{"compound": "Hf2PdAl3", "space_group": "P63/mmc", "system": "neutral Pd-on-Al antisite, 36-atom cell", "method": "HSEsol", "average DOS within approximately ±0.4 eV of the Fermi level [states/eV per atom]": 0.610}
{"compound": "ordered Sn0.25Ge0.3125Si0.4375", "space_group": "No. 8", "system": "Ge_{Si}^{0} defect (site 3 of 7), supercell of 32 atoms", "method": "DFT-PBEsol", "average DOS within approximately ±0.4 eV of the Fermi level [states/eV per atom]": 0.093}
{"compound": "CuCdAlTe3", "space_group": "Cm", "system": "(010) surface, 8.7 Å film", "method": "hybrid DFT (HSE06)", "calculated bandgap energy [eV]": 2.15}
{"compound": "Ga2Sc4O(100) slab", "space_group": "No. 139", "system": "film thickness 8.4 Å", "method": "DFT (LDA)", "WF [eV]": 3.21}
{"compound": "MgScCu2", "space_group": "Fm-3m", "system": "Cd substituting for Mg, 1 in 8", "method": "r²SCAN+D3(BJ)", "energy of substitution [eV]": -0.01}
{"compound": "Mo4TiS8Se2", "system": "free-standing 2D crystal", "method": "r²SCAN+SOC", "remark": "doubtful", "electron affinity [eV]": 5.80}
{"compound": "AgCu3Cs4O4", "space_group": "No. 42", "method": "vdW-DF3-opt1", "average volume per atom [Å3/atom]": 23.9}
{"compound": "RbK2Tl3I6", "space_group": "C2/m", "method": "DFT (r2SCAN)", "directional harmonic mean hole mass ⟨1/m_h*⟩⁻¹ [mₑ]": 1.179, "modulus of rigidity (Hill average) [GPa]": 6.15, "E_Hill [GPa]": 16.08, "formation energy referenced to the R-3m phases of RbTlI2 and KTlI2 [meV atom⁻¹]": 0.978, "Poisson's ratio ν_H in the Hill approximation": 0.306, "longitudinal wave speed c_L in a polycrystal [km/s]": 2.168}
{"compound": "ZnRh2Mo", "space_group": "No. 123", "method": "DFT-PBEsol", "remark": "without LO-TO splitting", "ω_max(Γ) [1/cm]": 250}
{"compound": "Mn3P(100) slab", "space_group": "No. 82", "system": "film thickness 8.8 Å", "method": "DFT (r2SCAN)", "remark": "doubtful", "WF [eV]": 3.93}
{"compound": "calcium pyroselenite(001) slab", "space_group": "No. 15", "system": "film thickness 8.0 Å", "method": "HISS", "electron affinity [eV]": 1.90}
{"compound": "RhNb2", "space_group": "No. 140", "method": "SevenNet-0 (machine-learned potential)", "ΔE_f [eV/atom]": -0.27}
{"compound": "orthorhombic TiNiSi", "space_group": "Pnma", "method": "hybrid DFT (HSE06)", "average DOS within approximately ±0.4 eV of the Fermi level [states/eV per atom]": 0.230}
{"compound": "Sr2RaS3", "space_group": "No. 164", "system": "V_{Ra}^{0} defect, supercell of 24 atoms", "method": "DFT-PBEsol", "remark": "doubtful: the moment doesn't fit the electron count, so bands are partly filled on this k-mesh", "net μ_spin per cell [Bohr magnetons]": 1.641, "largest local spin magnetic moment μ_spin [Bohr magnetons]": 0.114}
{"compound": "ZnPt5Mn2(100) slab", "space_group": "No. 55", "system": "film thickness 8.1 Å", "method": "DFT (r2SCAN)", "average DOS within approximately ±0.2 eV of the Fermi level [states/eV per atom]": 0.595, "spin polarization near the Fermi level [%]": -11.57, "largest local spin magnetic moment μ_spin [Bohr magnetons]": 4.338}
{"compound": "In3NAsSb(010) slab", "space_group": "No. 8", "system": "film thickness 4.1 Å", "method": "r²SCAN+SOC", "electron affinity [eV]": 3.54}
{"compound": "IrY3(100) slab", "space_group": "No. 62", "system": "film thickness 3.6 Å", "method": "TM", "average DOS within approximately ±0.2 eV of the Fermi level [states/eV per atom]": 1.479}
{"compound": "SrAg2GaSi", "space_group": "I4mm", "method": "hybrid DFT (HSE06)", "average DOS within approximately ±0.2 eV of the Fermi level [states/eV per atom]": 0.305}
{"compound": "AlZnNi4Hf2", "space_group": "No. 164", "method": "r²SCAN+rVV10", "remark": "doubtful: it includes the strain energy of another functional's geometry", "ΔE_f [eV/atom]": -0.53}
{"compound": "Al3Ru5Ti2(110) slab", "space_group": "No. 10", "system": "film thickness 11.1 Å", "method": "hybrid DFT (HSE06)", "calculated bandgap energy [eV]": 0.00}
{"compound": "SnTa2Se4(100) slab", "space_group": "No. 44", "system": "film thickness 5.1 Å", "method": "DFT (r2SCAN)", "calculated bandgap energy [eV]": 0.00}
{"compound": "Pd4Au5", "system": "(100) film, about 8 Å thick ({110} on the underlying cubic axes), with Ag for the outermost Au", "method": "DFT-PBEsol", "⟨d_NN⟩ [Å]": 2.741, "thickness between the outermost atoms [Å]": 7.121, "distance from a substituted site to the nearest host atom in the film [Å]": 2.805}
{"compound": "Al2PtSrSi", "space_group": "No. 107", "system": "Sr_{i}^{0} defect, 25-atom supercell, elemental reference states", "method": "rSCAN", "remark": "doubtful: it includes the strain energy of another functional's geometry", "E_form [eV]": 5.23}
{"compound": "Ta4Mo", "space_group": "R-3m", "system": "(0001) surface, 4.7 Å film", "method": "DFT-PBEsol", "calculated bandgap energy [eV]": 0.00}